Computed values

HSE06 predicts that orthorhombic InAsTe₃ [Cmc2₁, no. 36] has a computed band gap Eg of 0.64 eV.
r2SCAN0 predicts that Sr8Zr7VO24 [P-1] has a computed band gap Eg of 4.43 eV.
r²SCAN predicts that tetragonal Cu₂₄Ti₄Mo₃ReSe₃₂ [I-42m, no. 121] has a computed band gap Eg of 0.00 eV.
r²SCAN gives cubic Ce₂Y₂O₇ [Fd-3m, no. 227] a computed band gap Eg of 2.25 eV.
DD-r2SCANH with spin-orbit coupling gives chalcopyrite BeSiAs2 [I-42d] a computed band gap Eg of 1.67 eV.
r2SCAN+rVV10 predicts that trigonal In₂CrTe₄ [P-3m1, no. 164] has a computed band gap Eg of 0.00 eV.
HSE06 gives orthorhombic Cd₃ZnS₄ [Pmn2₁, no. 31] a computed band gap Eg of 2.40 eV.
HSE06 gives rhombohedral TiAl₈C₇ [R-3m, no. 166] a computed band gap Eg of 0.30 eV.
r2SCAN+U gives orthorhombic Cs₂CoSiO₄ [Cmc2₁, no. 36] a computed band gap Eg of 3.58 eV.
HSE06+D3 gives chalcopyrite CuGaTe2 [I-42d] a computed band gap Eg of 1.58 eV. As measured, it has a band gap of 1.23 eV (chalcopyrite).
HSE06 gives tetragonal V₄S₉Br₄ [P4/nmm, no. 129] a computed band gap Eg of 1.62 eV.
r²SCAN gives orthorhombic TmZrNi₈As₄ [Cmmm, no. 65] (remark: 4f levels left out) a computed band gap Eg of 0.00 eV.